- monoclinic HfO2(010) between Mo(110) electrodes with 5.6 more O per nm², H on O's site (1.8 Å into the monoclinic HfO2(010) from the electrode's outer plane; nearest its centre are H at 0.0 Å, Mo at 1.8 Å and Hf at 2.1 Å) in a stack: PBEsol on r2SCAN geometries (remark: atoms' shifts narrowly missed their lab check; one small model of the interface) initial-state O 1s binding energy shift due to the defect, for a single atom 3.5 Å from the defect centre 0.06 eV, initial-state Mo 3d binding energy shift due to the defect, for a single atom 3.6 Å from the defect centre 0.01 eV, initial-state O 1s binding energy shift due to the defect, for a single atom 3.6 Å from the defect centre 0.03 eV
- HF-mediated oxidation of the Ge-H linkage of cluster Ge(GeH3)3-H (Ge model) by H2O2 in H2O, one-step oxidation mechanism, with 3 additional explicit waters, etchant as a preformed complex at 1 M: PBE0-D3(BJ)/SMD//B3LYP-D4 (remark: this method missed its lab check; B3LYP-D4 and ωB97M-V disagree, so the saddle may be misplaced; ωB97M-V's barriers for Ge and SiGe are far above those from measured etch rates) overall free-energy barrier ΔG‡ (25 °C, largest climb from the reactants or any earlier minimum) 108.6 kJ mol⁻¹, log10 k (Eyring, per bond, k in s⁻¹, 25 °C, 1 M preassociated etchant) -6.2
- ZrCl4/(2×2)-O/Pt(111) with a quarter monolayer of fcc-site O, 0.94 intact molecules per nm²: r2SCAN+rVV10 (remark: a bond of the surface opens) shortest Zr(adsorbate)-Pt(surface) bond length 3.23 Å, shortest Cl(adsorbate)-Pt(surface) bond length 2.42 Å, shortest Zr(adsorbate)-O(surface) bond length 1.86 Å, largest change in d(Zr–Cl) from the free to the adsorbed molecule 0.251 Å
- OH on Rh(111) with 2.5 Me-amd nm⁻² preadsorbed, 1.57 nm² cell, Me-amd: N,N'-dimethylacetamidinate: rev-vdW-DF2 net atoms-in-molecules (AIM) charge of the adsorbate -0.48 e, adsorption-induced work function change 0.02 eV, highest harmonic vibrational frequency of the adsorbate 3494 cm⁻¹
- hafnon (hafnium silicate), F–H complex (F_O–H_i), charge +1, spin 1/2, about C1 symmetry, nucleus: O with 1 Si at 1.60 Å and 2 Hf at 2.20 to 2.24 Å, 2.61 Å from the atom with the most spin: DD-PBE0 on HSE06 geometries (remark: this charge is never the stable one) isotropic part of the ¹⁷O hyperfine tensor -8.04 MHz, ¹⁷O dipolar hyperfine coupling T (A∥ = a_iso + 2T) -3.81 MHz, electric quadrupole interaction constant eQV_zz/h of O-17 3.42 MHz, Voronoi spin population of the atom 0.020 electrons
- monoclinic ZrO2 [P21/c], interstitial Zr, net spin 0 μB at charge +4 and 1 μB at charge +3: r2SCAN + one-dimensional multiphonon theory with HSE06 coupling (remark: from an extrapolated curve; other routes probably dominate; such values missed their lab check badly, and real capture can be far faster) electron trapping cross-section at 300 K, direct multiphonon mechanism, trap charge +4 before capture 1.1e-18 cm²
- iPrOH adsorbed on fluorinated bixbyite In2O3(111), with 3.4 bridging F per nm², 0.56 intact molecules per nm²: r2SCAN+rVV10 deformation energy of the surface 0.20 eV, adsorbate distortion energy 0.06 eV, E_int between the deformed adsorbate and surface -1.74 eV, dispersion component of the adsorption energy from the nonlocal correlation functional -0.29 eV
- hafnium carbide (HfC) [Fm-3m, cubic], Mg interstitial migration: PBEsol on r2SCAN geometries (remark: not checked against measurements) migration barrier in all three dimensions 1.56 eV, highest saddle-point energy along the Mg diffusion path relative to bulk Mg 9.49 eV